{"formula": "(Y, F) co-substituted perovskite BaTiO3 (1 Y on Ti sites and 1 F on O sites per 8 formula units)", "case": "lowest-energy configuration found, zero stress, space group P1, pseudocubic axes with a ≤ b ≤ c", "xc": "PBEsol", "remark": "not checked against measurements; includes local shifts around the defects", "mean polar displacement of Ti along b [Å]": 0.067, "mean polar displacement of Ti along c [Å]": 0.146}